Computed values

At the PBE level, γ-nickel shows a net magnetic moment μ of 0.63 μB/atom. Experimentally, Ni (Fm-3m) has a saturation moment per atom of 0.6 μB (bulk).
At the r2SCAN level, Cd2NiTa2O8 (space group C2/c) shows a net magnetic moment μ of 0.15 μB/atom.
At the PBEsol level, Ba2FeNbO6 (space group P4/mmm) (-3% biaxial strain in the (110) plane, other dimensions held) (remark: not the ground state) shows a net magnetic moment μ of 0.34 μB/atom.
According to PBE+U, Pd7Gd3P4 (space group #12) has a net magnetic moment μ of 0.00 μB/atom.